Simulation summary

MgHfCl6 (space group P-31c) was studied in r2SCAN+rVV10, where its E_vac − E_CBM (monolayer) equals 3.79 eV, its single-layer thickness (outermost atoms, center to center) equals 2.82 angstrom, its single-layer strain on separation from the parent crystal equals 0.2 %, its bulk interlayer spacing equals 5.85 angstrom and its minimum interlayer atom–atom distance equals 3.67 angstrom. Within r2SCAN with HSE06 band edges, interstitial H in SrYF5 (space group C2/c) (in the growth that favours it most) is found to have a defect formation enthalpy with the Fermi energy at midgap of 1.12 eV.